Computed values

Crystal, Space group, System, Functional, Result
HfZr3Mo2Si4, Immm, -, PET-OMat-S (machine-learned potential), polycrystalline shear modulus in the Voigt-Reuss-Hill approximation 108.5 GPa; E_Hill 265.2 GPa; Γ-point frequency of the computational cell's topmost phonon branch 441.9 cm⁻¹; energy relative to the Amm2 ordering -0.001 meV atom⁻¹; ν (Hill average) 0.222; longitudinal acoustic velocity (polycrystalline average) 6.423 km s⁻¹
Mg4HfAg5, P4/mmm, -, PET-OMat-S (machine-learned potential), polycrystalline shear modulus in the Voigt-Reuss-Hill approximation 27.95 GPa; E_Hill 74.03 GPa; single-crystal elastic constant C11 86.76 GPa; single-crystal elastic constant C12 64.12 GPa; single-crystal elastic constant C13 60.99 GPa; single-crystal elastic constant C33 86.41 GPa
V3ZnN2, P6_3/mmc, -, PET-MAD-S 1.6 (machine-learned potential), polycrystalline shear modulus in the Voigt-Reuss-Hill approximation 101.5 GPa; E_Hill 255.2 GPa; single-crystal elastic constant C11 298.3 GPa; single-crystal elastic constant C12 99.45 GPa; single-crystal elastic constant C13 120.2 GPa; single-crystal elastic constant C33 303.6 GPa
MnAu6Zn, C2/m, -, MACE-MPA-0 (machine-learned potential), polycrystalline shear modulus in the Voigt-Reuss-Hill approximation 18.66 GPa; E_Hill 53.31 GPa; ν (Hill average) 0.428; longitudinal acoustic velocity (polycrystalline average) 3.087 km s⁻¹; transverse wave speed c_T in a polycrystalline solid 1.094 km s⁻¹; θ_D from elastic constants 143.0 K
PtRu8, I4/mmm, -, PET-OMat-S (machine-learned potential), polycrystalline shear modulus in the Voigt-Reuss-Hill approximation 171.6 GPa; E_Hill 428.9 GPa; single-crystal elastic constant C11 541.0 GPa; single-crystal elastic constant C12 106.4 GPa; single-crystal elastic constant C13 208.7 GPa; single-crystal elastic constant C33 442.1 GPa
SrLiP, P6_3/mmc, -, DFT (r2SCAN), polycrystalline shear modulus in the Voigt-Reuss-Hill approximation 39.65 GPa; E_Hill 93.17 GPa; single-crystal elastic constant C11 109.7 GPa; single-crystal elastic constant C12 20.78 GPa; single-crystal elastic constant C13 23.92 GPa
Ba2Cu2PBiO, Cm, -, SevenNet-0 (machine-learned potential), polycrystalline shear modulus in the Voigt-Reuss-Hill approximation 16.38 GPa; E_Hill 41.75 GPa; ν (Hill average) 0.275; longitudinal acoustic velocity (polycrystalline average) 2.937 km s⁻¹; transverse wave speed c_T in a polycrystalline solid 1.637 km s⁻¹; θ_D from elastic constants 184.3 K
NaBa2O6Cl, Fm-3m, -, DFT (PBEsol), polycrystalline shear modulus in the Voigt-Reuss-Hill approximation 53.88 GPa; E_Hill 136.0 GPa; single-crystal elastic constant C11 161.9 GPa; single-crystal elastic constant C12 62.20 GPa; single-crystal elastic constant C44 56.76 GPa
RhPdP, P4/nmm, -, SevenNet-l3i5 (machine-learned potential), polycrystalline shear modulus in the Voigt-Reuss-Hill approximation 32.18 GPa; E_Hill 91.32 GPa; single-crystal elastic constant C11 223.0 GPa; single-crystal elastic constant C12 148.5 GPa; single-crystal elastic constant C13 165.0 GPa; single-crystal elastic constant C33 325.5 GPa
Pb3HgS4, P1, -, PET-OMAD-S (machine-learned potential), polycrystalline shear modulus in the Voigt-Reuss-Hill approximation 18.89 GPa; E_Hill 49.16 GPa; ν (Hill average) 0.301; longitudinal acoustic velocity (polycrystalline average) 2.917 km s⁻¹; transverse wave speed c_T in a polycrystalline solid 1.556 km s⁻¹; θ_D from elastic constants 176.3 K
Ge3Sn2S3Te2, Cm, -, PET-OMAD-S (machine-learned potential), polycrystalline shear modulus in the Voigt-Reuss-Hill approximation 19.98 GPa; E_Hill 51.03 GPa; ν (Hill average) 0.277; longitudinal acoustic velocity (polycrystalline average) 3.410 km s⁻¹; transverse wave speed c_T in a polycrystalline solid 1.894 km s⁻¹; θ_D from elastic constants 217.6 K
Li4CoN2, Immm, -, hybrid DFT (HSE06), polycrystalline shear modulus in the Voigt-Reuss-Hill approximation 27.97 GPa; E_Hill 71.17 GPa; maximum site-projected spin moment 2.385 Bohr magnetons; ν (Hill average) 0.272; longitudinal acoustic velocity (polycrystalline average) 6.446 km s⁻¹; transverse wave speed c_T in a polycrystalline solid 3.606 km s⁻¹
Nb2WMo4, Fmm2, -, PET-OMAD-S (machine-learned potential), polycrystalline shear modulus in the Voigt-Reuss-Hill approximation 78.80 GPa; E_Hill 212.2 GPa; ν (Hill average) 0.346; longitudinal acoustic velocity (polycrystalline average) 5.467 km s⁻¹; transverse wave speed c_T in a polycrystalline solid 2.651 km s⁻¹; θ_D from elastic constants 352.4 K
La2Ni2Au3, C2/m, -, MACE-MPA-0 (machine-learned potential), polycrystalline shear modulus in the Voigt-Reuss-Hill approximation 27.53 GPa; E_Hill 74.62 GPa; ν (Hill average) 0.355; longitudinal acoustic velocity (polycrystalline average) 3.275 km s⁻¹; transverse wave speed c_T in a polycrystalline solid 1.552 km s⁻¹; θ_D from elastic constants 190.1 K
CdHg3ZnTe5, R3m, -, MACE-MPA-0+D3(BJ) (machine-learned potential), polycrystalline shear modulus in the Voigt-Reuss-Hill approximation 12.99 GPa; E_Hill 35.23 GPa; single-crystal elastic constant C11 62.69 GPa; single-crystal elastic constant C12 31.78 GPa; single-crystal elastic constant C13 26.99 GPa; single-crystal elastic constant C33 69.61 GPa
Pt3Ni5, I-4m2, -, MACE-MPA-0 (machine-learned potential), polycrystalline shear modulus in the Voigt-Reuss-Hill approximation 84.45 GPa; E_Hill 224.4 GPa; single-crystal elastic constant C11 285.2 GPa; single-crystal elastic constant C12 184.2 GPa; single-crystal elastic constant C13 180.2 GPa; single-crystal elastic constant C33 304.0 GPa
BaMgPb, P4/nmm, -, PET-OMat-S (machine-learned potential), polycrystalline shear modulus in the Voigt-Reuss-Hill approximation 16.87 GPa; E_Hill 41.37 GPa; single-crystal elastic constant C11 56.16 GPa; single-crystal elastic constant C12 6.43 GPa; single-crystal elastic constant C13 16.07 GPa; single-crystal elastic constant C33 38.06 GPa
MgZrBi, P4/nmm, -, PET-OMat-S (machine-learned potential), polycrystalline shear modulus in the Voigt-Reuss-Hill approximation 19.35 GPa; E_Hill 52.89 GPa; single-crystal elastic constant C11 88.41 GPa; single-crystal elastic constant C12 67.60 GPa; single-crystal elastic constant C13 41.06 GPa; single-crystal elastic constant C33 118.8 GPa
LiSr2AgP2, Amm2, -, PET-OMat-S (machine-learned potential), polycrystalline shear modulus in the Voigt-Reuss-Hill approximation 35.83 GPa; E_Hill 86.29 GPa; Γ-point frequency of the computational cell's topmost phonon branch 431.1 cm⁻¹; energy relative to the P-6m2 ordering -0.152 meV atom⁻¹; ν (Hill average) 0.204; longitudinal acoustic velocity (polycrystalline average) 4.777 km s⁻¹
LiLuNiSi, F-43m, lattice fixed to that of LiScNiSi, MACE-MPA-0 (machine-learned potential), polycrystalline shear modulus in the Voigt-Reuss-Hill approximation 93.39 GPa; E_Hill 235.7 GPa; single-crystal elastic constant C11 274.1 GPa; single-crystal elastic constant C12 110.7 GPa; single-crystal elastic constant C44 102.1 GPa; ν (Hill average) 0.262
Y2PtAuGa4Al8, I4/mmm, -, SevenNet-l3i5 (machine-learned potential), polycrystalline shear modulus in the Voigt-Reuss-Hill approximation 19.51 GPa; E_Hill 54.71 GPa; single-crystal elastic constant C11 111.9 GPa; single-crystal elastic constant C12 76.06 GPa; single-crystal elastic constant C13 83.85 GPa; single-crystal elastic constant C33 131.3 GPa
Au3NO3Se, R3c, -, DFT (r2SCAN), polycrystalline shear modulus in the Voigt-Reuss-Hill approximation 14.91 GPa; E_Hill 41.27 GPa; single-crystal elastic constant C11 87.56 GPa; single-crystal elastic constant C12 47.72 GPa; single-crystal elastic constant C13 45.24 GPa
TaTi5Pt2, P-4m2, lattice fixed to that of TaTi5Fe2, PET-OMat-S (machine-learned potential), polycrystalline shear modulus in the Voigt-Reuss-Hill approximation 90.72 GPa; E_Hill 239.8 GPa; single-crystal elastic constant C11 384.8 GPa; single-crystal elastic constant C12 142.6 GPa; single-crystal elastic constant C13 145.9 GPa; single-crystal elastic constant C33 376.2 GPa
HfPdNi2Si4, Pm, -, PET-OMat-S (machine-learned potential), polycrystalline shear modulus in the Voigt-Reuss-Hill approximation 55.87 GPa; E_Hill 148.1 GPa; ν (Hill average) 0.325; longitudinal acoustic velocity (polycrystalline average) 5.313 km s⁻¹; transverse wave speed c_T in a polycrystalline solid 2.704 km s⁻¹; θ_D from elastic constants 374.5 K